Calculated properties

crystal & system & method & speed of sound (shear waves, polycrystal) [km s⁻¹] & Debye temperature derived from elastic moduli [K] & lab value \\
\hline
cubic magnesium silicide & +3% uniaxial strain along [001] & DFT (PBEsol) & 4.762 & 560.7 & unstrained Mg2Si (Fm-3m): Debye temperature = 398 K \\